Calculated properties

amorphous In-Zn oxide (In:Zn = 1:3), Zn atom (bonded to 4 O; 3.63 Å from the defect) at interstitial H (charge -1; as a hydroxyl; nearest metals Zn at 2.2 Å, Zn at 2.4 Å, Zn at 2.4 Å, Zn at 2.4 Å and Zn at 2.4 Å) by DFT-r2SCAN (remark: such values missed their lab check; a learned potential made the glass; it may ionize in a larger cell; metals trap two of the electrons, and in HSE06 such forms are almost never as stable as charge +1) → ⁶⁷Zn C_Q 16.2 MHz, quadrupole asymmetry parameter η 0.65
amorphous InGaZnO4 of low density (5.53 g/cm³), Zn atom (bonded to 4 O at 1.89 to 2.10 Å), defect-free, quenched sample 8 by DFT-r2SCAN (remark: such values missed their lab check; a learned potential made the glass) → ⁶⁷Zn C_Q 19.6 MHz, quadrupole asymmetry parameter η 0.55
amorphous indium gallium zinc oxide with an atomic ratio of In:Ga:Zn = 1:1:2, Zn atom (bonded to 4 O; 3.94 Å from the defect) at interstitial H (charge -1; as a hydroxyl; nearest metals In at 2.5 Å, In at 2.6 Å, In at 2.8 Å, Zn at 2.8 Å and Ga at 3.0 Å) by LAK on r²SCAN geometries (remark: such values missed their lab check; a learned potential made the glass; metals trap two of the electrons, and in HSE06 such forms are almost never as stable as charge +1; includes a lasting rearrangement of the glass) → ⁶⁷Zn C_Q 28.3 MHz
amorphous In-Ga-Zn oxide (In:Ga:Zn = 1:1:4), Zn atom (with a share of the trapped electrons; neighbours O at 1.92 and 1.97 Å; nearest metal Zn at 2.39 Å; 1.49 Å from the defect) at an O vacancy (charge 0; the missing O was bonded to 4 Zn; nearest metals Zn at 1.5 Å, Zn at 1.8 Å, Zn at 1.9 Å, Zn at 2.8 Å and Zn at 3.3 Å) by LAK on r²SCAN geometries (remark: such values missed their lab check; a learned potential made the glass) → ⁶⁷Zn C_Q 37.6 MHz, quadrupole asymmetry parameter η 0.63
amorphous indium gallium zinc oxide with an atomic ratio of In:Ga:Zn = 1:3:6, Zn atom (bonded to 3 O; to 4 O without the defect; 3.45 Å from the defect) at interstitial H (charge -1; as a hydroxyl; nearest metals Zn at 2.4 Å, Zn at 2.4 Å, In at 2.6 Å, Zn at 2.7 Å and Zn at 2.7 Å) by HSE06 on r²SCAN geometries (remark: such values missed their lab check; a learned potential made the glass; metals trap two of the electrons, and in HSE06 such forms are almost never as stable as charge +1) → ⁶⁷Zn C_Q 14.5 MHz
amorphous Ga-Zn mixed oxide with a molar Ga-to-Zn ratio of 1:2, Zn atom (bonded to 4 O; 2.99 Å from the defect) at interstitial H (charge -1; as a hydroxyl; nearest metals Ga at 2.4 Å, Zn at 2.5 Å, Zn at 2.5 Å, Zn at 2.6 Å and Zn at 3.0 Å) by DFT-r2SCAN (remark: such values missed their lab check; a learned potential made the glass; it may ionize in a larger cell; metals trap two of the electrons, and in HSE06 such forms are almost never as stable as charge +1) → ⁶⁷Zn C_Q -16.0 MHz, quadrupole asymmetry parameter η 0.29